When a Ni-on-Ga substitution (NiGa) in GaP (gallium phosphide) (most stable geometry for each charge state) is calculated with DFT-HSE06 (remark: not checked against measurements), the lowest principal value of the elastic dipole (positive if it expands the crystal) (charge -2, Fermi level at the valence band top) is -5.2 eV, the middle principal value of the elastic dipole (positive if it expands the crystal) (charge -2, Fermi level at the valence band top) is -1.9 eV and the highest principal value of the elastic dipole (positive if it expands the crystal) (charge -2, Fermi level at the valence band top) is -1.9 eV.

When the reaction O-WCl4* + N2H4 → O-WCl3(NHNH2)* + HCl (co-reactant's ligand exchange; following O-H* + WCl5 → O-WCl4* + HCl; the grafted W is bonded to one O and one OH of the surface) on α-cristobalite SiO₂(101) surface with a single-silanol density of 4.9 nm⁻² (slab model with a 1.63 nm² lateral cell) is calculated with HSE06-D3(BJ)//r2SCAN+rVV10 (remark: r2SCAN+rVV10 missed its lab check on barriers; the saddle may be that of another motion), the activation barrier (from the adsorbed state) is 1.38 eV and the transition-state energy (relative to the separated reactants) is -0.42 eV.

When Co at the Σ3 (112)[1-10] symmetric tilt grain boundary in fcc Rh (substituting for Rh, 1.41 solute atoms per nm²) is calculated with LDA + Landauer transport (remark: the same calculation in r2SCAN missed its lab check on pure metals' clean boundaries; what a magnetic solute adds depends strongly on the functional; may not be converged), the specific resistance added to the clean boundary's is 0.014 fΩ m², the specific resistance is 0.398 fΩ m², the mean electron reflection probability is 47.8 % and the Landauer conductance per area is 1.201 ×10¹⁵ S/m².

We ran optB88-vdW//rev-vdW-DF2 on the reaction MoO2(acac)2* → MoO(acac)2* + O* on Mo(321) precovered with 5.4 CH3 per nm² (1.67 nm² cell, acac: acetylacetonate) (remark: the same calculation in rev-vdW-DF2 missed its lab check on clean surfaces' barriers; the barrier may be far too high, as the path may not begin at the reactant's lowest pose; the layer rearranges into a higher form than its reference, and a lower one may exist; the search may have missed a lower arrangement of the layer) and found that its energy of the transition state relative to the gas-phase reactant is -3.34 eV.

We ran PBE0-D3(BJ)/SMD//B3LYP-D4 with 12 explicit outer waters on the aqueous equilibrium [Pd(C2H7NO)(H2O)2]²⁺ + C2H7NO ⇌ [Pd(C2H7NO)2]²⁺ + 2 H2O (ligand, in any protonation state: ethanolamine) (remark: the same calculation in ωB97M-V/SMD missed its lab check; the method's mean absolute error on like measurements is 3.3 log units) and found that its log10 of the binding constant at 25 °C is 11.7.

We ran BEEF-vdW on rev-vdW-DF2 geometries on an ordered monolayer of the sulfonic acid C12H26O3S (R-SO3H → RSO3* + H*, R = dodecyl, H* on a surface anion) on bare AlN(10-10) (3.24 molecules per nm², 1 per cell) (remark: not checked against measurements) and found that its reaction energy per molecule (from the uncoated surface and the gas, negative if favourable) is -5.51 eV.

When a C atom (bonded to H and 2 C, and to 3 Co of the surface) of intact adsorbed Pt(MeCp)Me3 on adsorbate-free Co (0001) facet (coverage = 1.19/nm2) is calculated with r2SCAN ΔSCF on r2SCAN+rVV10 geometries (remark: its lab check passed, but had no case like this; at best metastable, as a reacted form is lower), the core-level C 1s binding energy (from the Fermi level, calibrated to one measured line) is 285.32 eV.

We ran DD-r2SCAN on vacancy-assisted diffusion of substitutional Fe on Ga sites in GaAs (gallium arsenide) (path: the lowest for long-range travel, charge -3) (remark: the same calculation in r2SCAN missed its lab check) and found that its lowest principal value of the saddle's elastic dipole less the ground state's orientation average (positive if it expands the crystal) is -3.4 eV, its middle principal value of the saddle's elastic dipole less the ground state's orientation average (positive if it expands the crystal) is -2.2 eV and its highest principal value of the saddle's elastic dipole less the ground state's orientation average (positive if it expands the crystal) is 4.7 eV.